Compound	Space group	Case	Theory	Remark	Result
pristine Cu(100)	-	N atom (bonded to 2 H and C, and to Cu of the surface) of intact adsorbed aniline, surface coverage 0.99 nm⁻²	RPBE ΔSCF on r²SCAN+rVV10 geometries	not checked against measurements	core-level N 1s binding-energy shift (relative to N bonded to 2 H and C in gaseous aniline, after adding the adsorbate-free surface's work function) -0.33 eV
amorphous indium gallium oxide with an atomic In:Ga ratio of 1:1	-	O atom (bonded to 2 In and 1 Ga; 3.07 Å from the defect) at interstitial H (charge -1; as a hydroxyl; nearest metals Ga at 2.6 Å, In at 2.6 Å, In at 2.6 Å, Ga at 3.1 Å and In at 3.2 Å)	r²SCAN	not checked against measurements; a learned potential made the glass; it may ionize in a larger cell; metals trap two of the electrons, and in HSE06 such forms are almost never as stable as charge +1; includes a lasting rearrangement of the glass; without the cell's charged background, about 0.2 eV higher per unit of positive charge; with the core hole its sign may differ	initial-state O 1s binding-energy shift (relative to its element's mean in the defect-free film) -0.36 eV; initial-state O 1s binding-energy shift (relative to the same atom without the defect) 0.11 eV
rearranged bare-surface C54-TiSi<sub>2</sub>(001) with 11.5 F atoms per nm² adsorbed	-	reaction HF(g) → F(surface) + 1/2 H2(g), A = 1.57 nm² per surface cell	rev-vdW-DF2//r²SCAN+rVV10	not checked against measurements; a rebuilt layer, which a real surface needn't reach	mean reaction energy (from zero up to this coverage) -1.45 eV
a-InGaZnO (In:Ga:Zn = 10:1:1)	-	O atom (bonded to 3 In at 2.01 to 2.19 Å), quenched sample no. 6, free of defects	r²SCAN	such values missed their lab check; a learned potential made the glass	quadrupole coupling C_Q of ¹⁷O -3.59 MHz; field-gradient asymmetry η 0.70
a-InGaZnO (In:Ga:Zn = 1:4:1)	-	Ga atom (bonded to 4 O; 3.37 Å from the defect) at an O vacancy (charge +2; the missing O was bonded to 2 Ga and 1 Zn; nearest metals Ga at 1.9 Å, Zn at 2.1 Å, Ga at 2.6 Å, Ga at 3.4 Å and Ga at 3.4 Å)	r²SCAN	not checked against measurements; a learned potential made the glass; includes a lasting rearrangement of the glass; without the cell's charged background, about 0.2 eV higher per unit of positive charge; with the core hole its sign may differ	initial-state Ga 1s binding-energy shift (relative to its element's mean in the defect-free film) 0.29 eV; initial-state Ga 1s binding-energy shift (relative to the same atom without the defect) 0.23 eV
bilayer of a-ZrO<sub>2</sub> on top of a-Al<sub>2</sub>O<sub>3</sub>	-	Zr atom (bonded to 6 O at 2.04 to 2.35 Å; 2.3 Å from the defect's centre; 4.2 Å into the amorphous ZrO2 from the interface) at an O vacancy (charge 0; 5.6 Å into the amorphous ZrO2 from the interface) in a stack	r²SCAN ΔSCF on HSE06 geometries	atoms' shifts narrowly missed their lab check; one small model of the interface	core-level Zr 3d binding-energy shift (relative to the mean line inside the amorphous ZrO2 without the defect) -1.11 eV
the gas-phase silylation NiCl2 + SiH2Cl2 → Ni(SiHCl2)Cl + HCl	-	-	ωB97M-V//ωB97X-D3(BJ) (ωB97X-V for some structures)	-	Eckart tunneling factor at the highest transition state (100 °C, singlet path) 1; Eckart tunneling factor at the highest transition state (200 °C, singlet path) 1; Eckart tunneling factor at the highest transition state (300 °C, singlet path) 1; Eckart tunneling factor at the highest transition state (400 °C, singlet path) 1
O vacancy with added N near the amorphous SiO<sub>2</sub>/amorphous InGaZnO<sub>4</sub> interface	-	at a depth of 0.3 Å in amorphous SiO<sub>2</sub> from interface 1	HSE06	one site in one model; a nearby site is lower; a lower state of another sort isn't counted; the passivant doesn't stay bonded at the defect; includes a wider rearrangement of the stack; an unsure charge correction; its depth differs with its charge; not checked against measurements	binding energy (positive if bound) relative to a free N atom (Fermi level at the VBM of amorphous InGaZnO4) 8.85 eV; binding energy (positive if bound) relative to a free N atom (Fermi level at mid-gap of amorphous InGaZnO4) 4.92 eV
monoclinic HfO<sub>2</sub>	P2<sub>1</sub>/c	Ca at the Hf position neighboring Cu in an interstitial position (Ca<sub>Hf</sub>–Cu<sub>i</sub>), ground-state configuration in each charge state	r²SCAN	not checked against measurements	lowest principal value of the elastic dipole (positive if it expands the crystal) (charge +1, Fermi level at the valence band top) 9.5 eV; middle principal value of the elastic dipole (positive if it expands the crystal) (charge +1, Fermi level at the valence band top) 14.5 eV; highest principal value of the elastic dipole (positive if it expands the crystal) (charge +1, Fermi level at the valence band top) 20.3 eV
a-InGaZnO (In:Ga:Zn = 1:1:2)	-	O atom (bonded to 1 Ga and 2 Zn; 2.90 Å from the defect) at an O vacancy holding two H (charge 0; as two H on metals; the missing O was bonded to 1 Ga and 2 Zn; nearest metals Ga at 1.9 Å, Zn at 1.9 Å, Zn at 2.1 Å, Zn at 3.1 Å and Ga at 3.3 Å)	r²SCAN	not checked against measurements; a learned potential made the glass; with the core hole its sign may differ	initial-state O 1s binding-energy shift (relative to its element's mean in the defect-free film) -0.11 eV; initial-state O 1s binding-energy shift (relative to the same atom without the defect) 0.20 eV
the gas-phase oxidative addition RhCl3 + HF → RhHCl3F	-	-	PBE0-D3(BJ)//ωB97X-D3(BJ)	the same calculation in ωB97M-V missed its lab check on transition metals' reaction enthalpies; a ground state's spin is unsure; a species has a lower, rearranged form	reaction enthalpy at 298 K 123.0 kJ/mol
step in which adsorbed C<sub>2</sub>H<sub>5</sub> and adsorbed O react to give adsorbed C<sub>2</sub>H<sub>4</sub> and adsorbed OH on Ir(100)	-	-	rev-vdW-DF2	not checked against measurements	reaction energy (each species adsorbed separately) -0.62 eV
SiH<sub>4</sub>* → SiH<sub>3</sub>* + H* on F-precovered, Si-terminated TaSi<sub>2</sub>(10-12) (19.6 F/nm²)	-	lateral cell area: 1.53 nm²	rev-vdW-DF2	this method missed its lab check on clean surfaces' barriers; the layer has a lower arrangement that the search missed; the surface itself rearranges; may include a further rebuilding of the surface; only an estimate, as no saddle converged; a reactant or product has no intact minimum	energy of the transition state relative to the gas-phase reactant 2.22 eV
SiO<sub>2</sub>(101) (α-cristobalite, 4.9 single silanols/nm²)	-	gain peak (mostly the O-H stretch of weakly hydrogen-bonded OH bonded to Hf and Si) in the infrared difference spectrum (after less before, reacting groups only, field normal to the surface, 20 cm-1 line width) of the step O-HfI3* + NH3 → O-HfI2(NH2)* + HI (earlier: HfI4 binds at O-H and loses I as HI), A<sub>cell</sub> = 1.6 nm²	r²SCAN+rVV10	such values missed their lab check in r2SCAN+rVV10; the product may have lower forms	harmonic wavenumber 3649 cm-1
zinc-blende SiGe	F-43m	P on Si's site next to a vacancy of Si, an ordered alloy, net spin 1 μB at charge -2 and 0 μB at charge -3	HISS	the same atoms are lower as another defect; this method missed its lab check	transition level above valence band (-2/-3) 1.31 eV; transition level below conduction band (-2/-3) 0.04 eV
amorphous In-Zn oxide (In:Zn = 2:1)	-	O atom (bonded to 3 In and 1 Zn; 3.48 Å from the defect) at two interstitial H from a split H2 (charge 0; as one H on metal and a hydroxyl; the metals nearest to either H are Zn at 1.8 Å, In at 2.0 Å, Zn at 2.5 Å, In at 2.6 Å and In at 2.6 Å)	LAK on r²SCAN geometries	such values missed their lab check; a learned potential made the glass	quadrupole coupling C_Q of ¹⁷O 3.04 MHz